Simulation summary

1. Ru5Rh [Pmm2]: GGA-PBEsol N(E) within ~0.4 eV of E_F 0.914 states/eV per atom